Simulation summary

DFT-r2SCAN gives Li₂S₄SnZn in I-4 a bulk elastic modulus of 43 GPa.